compound  case  functional  remark  result
amorphous InGaZnO4 quenched at 3 K/ps  In atom (bonded to 5 O at 2.07 to 2.34 Å), pristine, quenched model 4  HSE06 on r2SCAN geometries  such values missed their lab check, which had only other elements; a learned potential made the glass  C_Q (e²qQ/h) of ¹¹⁵In 253 MHz
amorphous In-Ga-Zn-O (In:Ga:Zn = 3:1:1)  In atom (bonded to 6 O; 3.12 Å from the defect) at interstitial H (charge -1; as a hydroxyl; nearest metals In at 2.7 Å, In at 2.8 Å, In at 2.9 Å, In at 3.0 Å and Zn at 3.1 Å)  LAK on r2SCAN geometries  such values missed their lab check, which had only other elements; a learned potential made the glass; metals trap two of the electrons, and in HSE06 such forms are almost never as stable as charge +1; includes a lasting rearrangement of the glass  C_Q (e²qQ/h) of ¹¹⁵In 198 MHz
amorphous In-Ga-Zn-O (In:Ga:Zn = 1:3:6)  In atom (bonded to 5 O; 3.66 Å from the defect) at an O vacancy (charge 0; the missing O was bonded to 1 Ga and 2 Zn; nearest metals Zn at 1.6 Å, Ga at 1.6 Å, Zn at 2.2 Å, Zn at 2.6 Å and Ga at 3.3 Å)  LAK on r2SCAN geometries  such values missed their lab check, which had only other elements; a learned potential made the glass; the sign means little, as η is near 1  C_Q (e²qQ/h) of ¹¹⁵In 151 MHz
non-crystalline In-Zn oxide of metal composition In:Zn = 1:2  In atom (bonded to 6 O; 3.81 Å from the defect) at an O vacancy (charge 0; the missing O was bonded to 1 In and 3 Zn; nearest metals In at 1.3 Å, Zn at 1.7 Å, Zn at 2.4 Å, Zn at 2.6 Å and Zn at 3.5 Å)  LAK on r2SCAN geometries  such values missed their lab check, which had only other elements; a learned potential made the glass  C_Q (e²qQ/h) of ¹¹⁵In -168 MHz
amorphous In-Zn oxide (In:Zn = 1:1)  In atom (bonded to 6 O at 2.07 to 2.39 Å), defect-free, quenched sample 4  r2SCAN  such values missed their lab check, which had only other elements; a learned potential made the glass  C_Q (e²qQ/h) of ¹¹⁵In -258 MHz; asymmetry parameter η of the electric field gradient tensor 0.74
amorphous In-Ga-Zn oxide (In:Ga:Zn = 2:1:1)  In atom (bonded to 5 O at 2.00 to 2.32 Å), defect-free, quenched sample 5  HSE06 on r2SCAN geometries  such values missed their lab check, which had only other elements; a learned potential made the glass  C_Q (e²qQ/h) of ¹¹⁵In -299 MHz
In2O3 in the amorphous phase  In atom (bonded to 6 O; 2.84 Å from the defect) at interstitial H (charge -1; as H on metal; nearest metals In at 1.9 Å, In at 2.0 Å, In at 2.8 Å, In at 2.8 Å and In at 3.1 Å)  LAK on r2SCAN geometries  such values missed their lab check, which had only other elements; a learned potential made the glass; usually not the lowest form at this charge; includes a lasting rearrangement of the glass  C_Q (e²qQ/h) of ¹¹⁵In 307 MHz
amorphous In-Ga-Zn-O (In:Ga:Zn = 4:1:1)  In atom (bonded to 7 O; to 6 O without the defect; 2.88 Å from the defect) at interstitial H (charge -1; as a hydroxyl; nearest metals In at 2.4 Å, In at 2.5 Å, In at 2.8 Å, In at 2.9 Å and In at 2.9 Å)  HSE06 on r2SCAN geometries  such values missed their lab check, which had only other elements; a learned potential made the glass; it may ionize in a larger cell; metals trap two of the electrons, and in HSE06 such forms are almost never as stable as charge +1; includes a lasting rearrangement of the glass  C_Q (e²qQ/h) of ¹¹⁵In 213 MHz
amorphous In-Ga-Zn-O (In:Ga:Zn = 3:2:1)  In atom (bonded to 5 O at 2.07 to 2.18 Å) (the higher in coupling of 2 such), pristine, quenched model 1  r2SCAN  such values missed their lab check, which had only other elements; a learned potential made the glass  C_Q (e²qQ/h) of ¹¹⁵In 324 MHz; asymmetry parameter η of the electric field gradient tensor 0.38
non-crystalline In-Zn oxide of metal composition In:Zn = 5:1  In atom (bonded to 5 O at 2.02 to 2.29 Å), pristine, quenched model 2  r2SCAN  such values missed their lab check, which had only other elements; a learned potential made the glass  C_Q (e²qQ/h) of ¹¹⁵In -414 MHz; asymmetry parameter η of the electric field gradient tensor 0.70
amorphous In-Ga-Zn-O (In:Ga:Zn = 3:1:2)  In atom (bonded to 4 O at 2.00 to 2.10 Å), pristine, quenched model 5  r2SCAN with semicore states  such values missed their lab check, which had only other elements; a learned potential made the glass  C_Q (e²qQ/h) of ¹¹⁵In 250 MHz
amorphous In-Ga-Zn-O (In:Ga:Zn = 10:1:1)  In atom (bonded to 5 O at 2.08 to 2.23 Å) (the lower in coupling of 2 such), pristine, quenched model 4  r2SCAN  such values missed their lab check, which had only other elements; a learned potential made the glass  C_Q (e²qQ/h) of ¹¹⁵In -181 MHz; asymmetry parameter η of the electric field gradient tensor 0.70
amorphous In-Ga-Zn-O (In:Ga:Zn = 2:2:1)  In atom (bonded to 6 O; 3.73 Å from the defect) at interstitial H (charge -1; as H on metal; nearest metals Ga at 1.7 Å, Zn at 1.7 Å, In at 3.0 Å, Ga at 3.0 Å and In at 3.2 Å)  LAK on r2SCAN geometries  such values missed their lab check, which had only other elements; a learned potential made the glass; usually not the lowest form at this charge; includes a lasting rearrangement of the glass  C_Q (e²qQ/h) of ¹¹⁵In 192 MHz
non-crystalline In-Zn oxide of metal composition In:Zn = 2:1  In atom (bonded to 5 O; 3.77 Å from the defect) at interstitial H (charge -1; as H on metal; nearest metals In at 1.8 Å, In at 1.9 Å, Zn at 2.9 Å, In at 3.0 Å and Zn at 3.4 Å)  HSE06 on r2SCAN geometries  such values missed their lab check, which had only other elements; a learned potential made the glass; usually not the lowest form at this charge  C_Q (e²qQ/h) of ¹¹⁵In 260 MHz
non-crystalline In-Ga oxide of metal composition In:Ga = 1:2  In atom (bonded to 5 O; to 6 O without the defect; 2.97 Å from the defect) at interstitial H (charge -1; as H on metal; nearest metals Ga at 1.5 Å, In at 3.0 Å, In at 3.0 Å, Ga at 3.1 Å and Ga at 3.2 Å)  r2SCAN  such values missed their lab check, which had only other elements; a learned potential made the glass; usually not the lowest form at this charge  C_Q (e²qQ/h) of ¹¹⁵In -305 MHz; asymmetry parameter η of the electric field gradient tensor 0.47
non-crystalline In-Ga oxide of metal composition In:Ga = 1:1  In atom (bonded to 5 O; 3.71 Å from the defect) at an O vacancy (charge +2; the missing O was bonded to 1 In and 2 Ga; nearest metals Ga at 1.7 Å, Ga at 1.8 Å, In at 2.1 Å, Ga at 3.0 Å and Ga at 3.2 Å)  r2SCAN  such values missed their lab check, which had only other elements; a learned potential made the glass  C_Q (e²qQ/h) of ¹¹⁵In 272 MHz; asymmetry parameter η of the electric field gradient tensor 0.86